First-principles data

[PBEsol] Ni6 Sn1 Ta1 (#123): electronic density of states near the Fermi level (within about 0.2 eV) = 0.574 states/eV per atom
[HSE06] Ca1 La2 Pt1 Sr1 (#123): lowest Γ-point phonon frequency excluding acoustic modes (imaginary reported as negative) = 45.65 1/cm
[LDA] F6 N1 O2 Pt1 (#65), pressure: 1.5 GPa: magnetic moment per atom = 0.1 Bohr magnetons per atom
[PET-OMAD-S (machine-learned potential)] Ge1 Zr1 (#63), (001) biaxial strain, ε = +1.5%: volume per atom = 19 A^3/atom
[PBEsol] Co1 Ga2 Se4 (#121), (001) biaxial strain, ε = +1.5%: frequency of the highest optical mode at Γ in the computed cell = 268.8 1/cm, maximum local spin moment = 2.032 μB, energy difference ΔE with respect to the unstrained lattice = 2.181 meV/atom, average in-plane stress (σxx + σyy)/2 (tensile > 0) = 0.991 GPa
[PBEsol+DMFT] rhombohedral LaCrO3 (remark: not the ground state): largest local d moment surviving at long times in the paramagnet = 2.879 μB, largest instantaneous d-shell moment m_inst = 3.026 μB
[PET-MAD-S 1.6 (machine-learned potential)] GaAlB2P4 (Amm2), -2% biaxial strain in the (001) plane: lowest Γ-point phonon frequency excluding acoustic modes (imaginary reported as negative) = 117.6 1/cm
[GFN1-xTB (tight binding)] graphite (C) (#194), initial space group P63/mmc: energy relative to the diamond cubic phase = 212.2 meV/atom
[HSE12+SOC] Hf4ZrTiN4 (P2/m): volume per atom = 13 A^3/atom
[AK13] NaLi2WO3F3 (R3): average high-frequency dielectric constant = 2.436, direction-averaged n(0) = 1.561, refractive index difference ne − no = -0.105
[PBEsol] Ga1 N2 Sc1 (#10) (remark: doubtful): εs = 78
[PBEsol] Ca2GeS3 (P-3m1), on the lattice of Ca2SnS3: average distance from each atom to its closest neighbor = 2.838 Å, mean bond length between the Ge site and its 6 nearest neighbours = 2.805 Å